crystal; symmetry; case; functional; result
TaW3S5Se3; P3m1; neutral W vacancy (site 1 of 3), 36-atom cell; r²SCAN+D3(BJ); "mean outward relaxation of the nearest neighbours around the defect 0.141 angstrom; maximum host-atom displacement Δr_max 0.338 angstrom"
Fe6GaSi; P4/mmm; -; SOGGA11; "DOS within ~0.4 eV of EF 1.128 states/eV per atom; spin polarization around the Fermi energy 12.78 %; highest spin magnetic moment among all atomic sites 2.438 μB"
YTaGe (yttrium tantalum germanide); #139; neutral Ge_{Ta} center, 30-atom simulation cell; r2SCAN meta-GGA; "mean outward relaxation of the nearest neighbours around the defect -0.018 angstrom; maximum host-atom displacement Δr_max 0.166 angstrom"
V-Pt compound V₈Pt; #139; (101) facet, 5.7 Å thin film; GAM; vacuum work function 3.71 eV
In3GaP3Sb; Amm2; -; r²SCAN+rVV10+SOC; volume per atom 26.1 Å³ per atom
CaRhGe₂ (calcium rhodium germanide); #12; Cu_{Rh} center, sublattice concentration 1/8; HSE06 hybrid DFT; substitution energy 1.31 eV
In2GaAs3; Cmc21; (100) surface, 12.3 Å film; HSE06 hybrid DFT; VBM depth below vacuum 5.32 eV
Cr-Pt-Pd compound CrPtPd₆; #123; neutral V_{Pd} center (site 1 of 2), 32-atom simulation cell; HSE06 hybrid DFT; "DOS within ~0.4 eV of EF 0.675 states/eV per atom; spin polarization around the Fermi energy 51.92 %; highest spin magnetic moment among all atomic sites 3.729 μB"
BeCdSe2; Pmn21; (100) surface, 5.8 Å film; PET-MAD-S 1.6 (machine-learned potential); surface formation energy 0.39 J/m²
Mo-Zn compound Mo₂Zn; -; slab model of the (101̄0) surface, ~12 Å thick ({211} of the parent cubic lattice); MGGAC; vacuum work function 3.90 eV
BaSrPtSi (barium strontium platinum silicide); #160; (112̄0) facet, 10.7 Å thin film; r²SCAN+SOC; vacuum work function 2.56 eV
ScHf3Al8; P3m1; neutral N interstitial, 36-atom cell, from the pure elements; MACE-MPA-0 (machine-learned potential); formation energy -1.35 eV
Y₄Sb₃S; #65; neutral Yᵢ center, 32-atom cell, chemical potentials of the pure elements; PET-MAD-S 1.6 (machine-learned potential); formation energy 3.49 eV
TiSi3O8; P3m1; -; SevenNet-l3i5+D3(BJ) (machine-learned potential); volume per atom 18.9 Å³ per atom
Co-Pt compound CoPt; #160; (112̄0) facet, 5.3 Å thin film; r2SCAN meta-GGA; "DOS within ~0.2 eV of EF 0.905 states/eV per atom; spin polarization around the Fermi energy -36.36 %; highest spin magnetic moment among all atomic sites 2.250 μB"
KHS; #63; (100) facet, 4.6 Å thin film; HSE06 hybrid DFT; calculated minimum direct band gap 4.283 eV